Computed values

compound & space group & method & density of electronic states g(E) within roughly 0.2 eV on either side of the Fermi level [states/eV per atom] & shear modulus (VRH average) [GPa] & modulus of elasticity (Hill average) [GPa] & c11 [GPa] & c12 [GPa] & c13 [GPa] \\
\hline
Ti₄Al₃ & P6/mmm, no. 191 & HISS & 0.356 & 112.3 & 261.3 & 295.2 & 42.89 & 64.93 \\